Calculated properties

At the DFT-r2SCAN level, Co1 Nb2 in I4/mcm (+3% equibiaxial strain in (110)) shows a V/N of 15.7 A^3/atom.
At the r2SCAN+D3(BJ) level, Bi2 Cu2 O2 S1 Se1 in P4mm (-1.2% [001] uniaxial strain) shows a V/N of 16.3 A^3/atom.
At the TM level, Ti5Al in Cmmm shows a V/N of 16.7 A^3/atom.
According to DFT-PBEsol, Y3RhGa3Si2 in P-62m has a V/N of 18.6 A^3/atom.